Simulation summary

With r2SCAN+U and HSE06, we obtain for cubic CuInCr4Se8 (No. 216) (remark: signs depend on the cell's orientation) an e14 coefficient of 0.09 C/m².
Calculations on monoclinic Mg3Al2N4 (No. 15) (at 600 K) with DFT-r2SCAN yield a force from third-order IFCs as % of that from second-order IFCs at classical thermal displacements of 18, a 4ph percentage of the scattering rate of heat-carrying modes of 17 and a percentage of κ_lat carried by phonon coherences of 27.
Calculations on orthorhombic Sc2Pt (No. 62) with DFT-r2SCAN yield a superconducting critical temperature Tc at μ* = 0.10 of 1.1 K and a superconducting critical temperature Tc at μ* = 0.16 of 0.28 K.
With DFT-r2SCAN, we obtain for monoclinic Ag2Mn3S6 (No. 12) (at 300 K) (remark: metallic, and in good metals electrons carry most of the heat; the lattice part leaves out scattering by electrons, so may be too high) an a-axis lattice thermal conductivity of 1.0 W/(m K), a lattice thermal conductivity along the b axis of 1.5 W/(m K) and a κL,c of 0.80 W/(m K).
Calculations on rhombohedral GaAl2VO6 (No. 146) (at 300 K) with r2SCAN+U yield an ω at 50% κph accumulation (100 nm grains) of 129 cm-1 and an ω at 90% κph accumulation (100 nm grains) of 353 cm-1.
Calculations on monoclinic PtTeSe4 (No. 12) with r2SCAN+rVV10 (remark: has imaginary modes; may be too low, without LO-TO splitting) yield a max. phonon frequency of 224 cm-1.
With r2SCAN+rVV10, we obtain for SrCaMgP2 (Cmc21) (at 600 K) a force from third-order IFCs as % of that from second-order IFCs at classical thermal displacements of 23, a 4ph percentage of the scattering rate of heat-carrying modes of 9 and a percentage of κ_lat carried by phonon coherences of 13.
Calculations on CB electrons in orthorhombic lithium aluminum selenide (No. 33) with HSE06+SOC yield a Seebeck coefficient (1e+18 cm⁻³ doping, 900 K) of -629 μV/K, a Seebeck coefficient (1e+19 cm⁻³ doping, 900 K) of -435 μV/K, a Seebeck coefficient (1e+20 cm⁻³ doping, 900 K) of -266 μV/K and a Seebeck coefficient (1e+21 cm⁻³ doping, 900 K) of -121 μV/K.